Calculated properties

a-InGaZnO4 model prepared by cooling at 270 K/ps, O atom (of a hydroxyl; neighbours In at 2.12 Å (which has 5 O), Zn at 2.17 Å (5 O), In at 2.37 Å (6 O); H at 0.973 Å; 0.97 Å from the defect) at interstitial H (charge +1; as a hydroxyl; nearest metals Ga at 2.6 Å, Zn at 2.7 Å, In at 2.7 Å, In at 3.0 Å and In at 3.0 Å) by r2SCAN with half a core hole (remark: such values missed their lab check; a learned potential made the glass; includes a lasting rearrangement of the glass) → O K-edge XAS onset shift vs. the same atom in the defect-free structure 1.42 eV, O K-edge NEXAFS centroid shift referenced to the same atom without the defect 1.35 eV
anatase TiO2 with 1 La for Ti and 1 Cl for O in 16 formula units, lowest arrangement found, stress-free, space group P1, the ideal anatase cell's axes a ≤ b, single domain at 0 K and fixed strain by DFT (LDA) (remark: the same calculation in r2SCAN+rVV10 missed its lab check; the cell is polar, so this may be a frozen ferroelectric's response) → mean static dielectric constant ε0 35.0, static dielectric constant along a 42.3, b-axis static k value 38.4, total (ionic + electronic) dielectric constant in the c direction 24.2
ZrHfO4 (Pc), defect pair of Hf-site Sr and Hf-site Ta, polar orthorhombic phase, Hf and Zr in alternate (001) planes, charge 0, spin 1/2, about C1 symmetry, nucleus: O with 1 Hf at 2.08 Å, 1 O at 2.08 Å, 1 Zr at 2.10 Å and 1 Sr at 2.33 Å, with the most spin by PBEsol on HSE06 geometries (remark: this charge is never the stable one) → ¹⁷O hyperfine coupling (Axx + Ayy + Azz)/3 -36.3 MHz, ¹⁷O anisotropic hfi parameter (A∥ − a)/2 -78.5 MHz, ¹⁷O nuclear quadrupole coupling e²Qq/h -7.61 MHz, Voronoi atomic spin population ρ 0.499 electrons
short-circuited W(110)/ZrO2(001)/W(110) capacitor with a polar Pca2_1 film, 8 cation planes (abrupt, single domain), bcc tungsten strained to the film, P with respect to cubic fluorite, 1/2 O vacancy and 1/2 N addition per outermost cation at the top interface, P pointing toward the top interface by TASK on r2SCAN+rVV10 geometries (remark: not checked against measurements) → top-interface n-type SBH change from its stoichiometric value -0.63 eV